Simulation summary

Formula; System; Method; Remark; ¹⁷O NMR quadrupolar coupling parameter C_Q [MHz]; η (EFG)
InGaZnO4 in a low-density amorphous state at 5.24 g/cm³; O atom (bonded to 2 Ga and 1 Zn at 1.83 to 1.98 Å), defect-free, quenched sample 7; DFT (r2SCAN); "such values missed their lab check; a learned potential made the glass"; 5.63; 0.28